Calculated properties

Sn5MgO6 (P4mm), +1.5% (001) biaxial strain, out-of-plane dimension fixed
functional: r2SCAN+D3(BJ)
mean nearest-neighbour (NN) spacing: 2.171 Å
minimum distance from Mg to its nearest neighbors: 1.980 Å
maximum first-shell bond length around magnesium: 1.980 Å

Ti2Si3C5 (P3m1), fixed Hf2Si3C5 cell
functional: r²SCAN
mean nearest-neighbour (NN) spacing: 1.981 Å
Ti-site bond length averaged over the 4 nearest neighbours: 2.063 Å

NiMnF4 (Cmmm), +2.25% (100) biaxial strain, out-of-plane dimension fixed
functional: GGA-PBEsol
mean nearest-neighbour (NN) spacing: 2.053 Å
minimum distance from Ni to its nearest neighbors: 2.051 Å
maximum first-shell bond length around nickel: 2.054 Å

GeSb2S2Te2, two-dimensional crystal, biaxial strain ε∥ = -0.8%
functional: rVV10
mean nearest-neighbour (NN) spacing: 2.827 Å
out-of-plane distance between the outermost atoms: 11.04 Å
minimum distance from Sb to its nearest neighbors: 2.716 Å
maximum first-shell bond length around antimony: 3.199 Å

Y2Ga2AlN5 (I4mm), on the lattice of Sc2Ga2AlN5
functional: GGA-PBE
mean nearest-neighbour (NN) spacing: 2.012 Å
Y-site bond length averaged over the 6 nearest neighbours: 2.248 Å

B2 NiAl (Pm-3m), on the lattice of RuAl
functional: GGA-PBE
mean nearest-neighbour (NN) spacing: 2.601 Å
Ni-site bond length averaged over the 8 nearest neighbours: 2.601 Å

NiTiGeSi (Pm), +1.6% (001) biaxial strain, out-of-plane dimension fixed
functional: GGA-PBEsol
mean nearest-neighbour (NN) spacing: 2.436 Å
minimum distance from Ti to its nearest neighbors: 2.591 Å
maximum first-shell bond length around titanium: 3.310 Å

MnTe (P6_3/mmc), +2.4% (0001) biaxial strain, out-of-plane dimension fixed
functional: DFT-LDA
mean nearest-neighbour (NN) spacing: 2.605 Å
minimum distance from Mn to its nearest neighbors: 2.547 Å
maximum first-shell bond length around manganese: 2.664 Å

Nb2TiCN2 (P3m1), fixed HfNb2CN2 cell
functional: r²SCAN
mean nearest-neighbour (NN) spacing: 2.224 Å
Ti-site bond length averaged over the 6 nearest neighbours: 2.221 Å

AuNi7 (Fm-3m), under +3% shear between [110] and [001]
functional: GGA-PBEsol
mean nearest-neighbour (NN) spacing: 2.491 Å
minimum distance from Ni to its nearest neighbors: 2.491 Å
maximum first-shell bond length around nickel: 2.544 Å

H2PbNi2As2O10 (C2/m), on the lattice of H2PbRu2As2O10
functional: GGA-PBE
mean nearest-neighbour (NN) spacing: 1.638 Å
Ni-site bond length averaged over the 6 nearest neighbours: 2.019 Å

SnPbSc2O6 (R3), under +2.25% shear between [1-100] and [11-20]
functional: GGA-PBEsol
mean nearest-neighbour (NN) spacing: 2.094 Å
minimum distance from Sc to its nearest neighbors: 2.029 Å
maximum first-shell bond length around scandium: 2.247 Å

ordered Sc0.75In0.25N (Pmmm), under +1.5% shear between [100] and [010]
functional: GGA-PBE
mean nearest-neighbour (NN) spacing: 2.261 Å
minimum distance from Sc to its nearest neighbors: 2.229 Å
maximum first-shell bond length around scandium: 2.291 Å

Sn2SeTe3 (Imm2), on the lattice of Mo2SeTe3
functional: rev-vdW-DF2
mean nearest-neighbour (NN) spacing: 2.863 Å
Sn-site bond length averaged over the 6 nearest neighbours: 3.026 Å

PbGeSTe (Pmmn), fixed PbSnSTe cell
functional: GGA-PBE
mean nearest-neighbour (NN) spacing: 2.892 Å
Ge-site bond length averaged over the 6 nearest neighbours: 3.039 Å

TeMoO6 (P4/n), fixed WMoO6 cell
functional: GGA-PBEsol
mean nearest-neighbour (NN) spacing: 1.856 Å
Te-site bond length averaged over the 5 nearest neighbours: 1.897 Å